DFT results

optB88-vdW//rev-vdW-DF2 run on SiOH adsorbed on the Mo(111) surface (remark: the same calculation in rev-vdW-DF2 missed its lab check) finished: formation energy taking H2O(g), SiH4(g) and H2(g) as reference states = -2.56 eV
rev-vdW-DF2 run on Ru(C2H5) adsorbed on the Ru(10-15) surface (remark: this method missed its lab check) finished: formation energy E_f with respect to solid ruthenium and gaseous CH4 and H2 = 0.80 eV
r²SCAN run on F on O's site in amorphous InGaZnO4, at an O site originally bonded to Ga at 1.82 Å, Zn at 2.01 Å, In at 2.11 Å, Fermi level at the conduction band minimum, against ½F2 and ½O2 (remark: a learned potential made the glass; not checked against measurements; one site in one model) finished: defect formation energy, q = +1 = -0.73 eV